SrZrSb in I4/mmm / v2-sregTM / DOS within ~0.2 eV of E_F: 0.960 states/eV per atom
Mo2GaC in P-6m2 / DFT-LDA (remark: doubtful: the average over energy may be far from the value at the Fermi level itself, and can even change the other way) / DOS within ~0.2 eV of E_F: 0.575 states/eV per atom
ZnSe in Fm-3m, No. 225 / rSCAN / DOS within ~0.2 eV of E_F: 0.277 states/eV per atom / average Fermi velocity: 4.201 10⁵ m/s
Y3ZrRh4 in P4/mmm, No. 123, -2% equibiaxial strain in (001) / DFT (PBEsol) (remark: doubtful: the k-mesh, or the interpolation on it, may be too coarse) / DOS within ~0.2 eV of E_F: 0.488 states/eV per atom
Fe3As in P63/mmc, spins 120° order / WC / DOS within ~0.2 eV of E_F: 1.475 states/eV per atom / maximum local spin moment: 1.560 Bohr magnetons / energy relative to the FM-initialized state: 157.0 meV per Fe atom
Ag2Au6InSb in C2, No. 5 / AM05 / DOS within ~0.2 eV of E_F: 0.260 states/eV per atom
Ca2Zr2N5 in P4/mmm, No. 123 / r2SCAN meta-GGA / DOS within ~0.2 eV of E_F: 0.484 states/eV per atom
Mn4AlC2As in P-6m2, No. 187, ferromagnetic / r2SCAN meta-GGA / DOS within ~0.2 eV of E_F: 0.425 states/eV per atom / spin polarisation of the electronic states near the Fermi level: -23.28 % / maximum local spin moment: 2.380 Bohr magnetons
Co2PdFe4 in I4mm, No. 107, +0.8% equibiaxial strain in (110) / DFT (PBEsol) / DOS within ~0.2 eV of E_F: 0.724 states/eV per atom / spin polarisation of the electronic states near the Fermi level: -32.98 % / maximum local spin moment: 2.804 Bohr magnetons / energy difference ΔE with respect to the unstrained lattice: 1.531 meV per atom / mean in-plane stress σ_∥ (positive = tensile): 2.685 GPa
MnCu4Hg5 in P4/mmm, No. 123, +1.2% equibiaxial strain in (001) / DFT (PBEsol) / DOS within ~0.2 eV of E_F: 0.366 states/eV per atom / spin polarisation of the electronic states near the Fermi level: -24.94 % / maximum local spin moment: 3.690 Bohr magnetons / mean in-plane stress σ_∥ (positive = tensile): 0.446 GPa
LaGdNi4Ga2 in P-6m2, No. 187, pressure: 12 GPa / DFT (PBEsol) / DOS within ~0.2 eV of E_F: 0.535 states/eV per atom / spin polarisation of the electronic states near the Fermi level: -0.08 % / maximum local spin moment: 6.931 Bohr magnetons
Ni3Ag2Ga in Cmmm, No. 65 / HLE17 / DOS within ~0.2 eV of E_F: 0.440 states/eV per atom